First-principles data

Task: estimate the PET-MAD (a learned potential) result for O hopping along O-Si⁴⁺-O at a Si(001)/SiO2 interface, model A (around 20: Si-O-Si 144° and 132°) at +8.0% strain with charge +1.
Answer: total-energy change for the migration step -0.0118 eV and migration energy 0.984 eV